DFT results

| crystal | system | functional | lowest Wiberg bond order from Co to the ligand's sulfuryl O | highest Wiberg bond order from Co to the ligand's sulfuryl O | lowest Wiberg bond order from Co to water | highest Wiberg bond order from Co to water |
|---|---|---|---|---|---|---|
| [Co(SO4)2(H2O)4]²⁻(aq) | octahedral, quartet, ligand bound by 2 sulfuryl O; ligand, in any protonation state: sulfate | ωB97M-V/SMD//B3LYP-D4 with no outer waters | 0.18 | 0.20 | 0.15 | 0.16 |